Calculated properties

rev-vdW-DF2 gives Al2Ga2Sb3P [Cmm2] an enthalpy of mixing ΔH_mix from the P-43m end members Ga4Sb3P and Al4Sb3P of 3.542 meV/atom.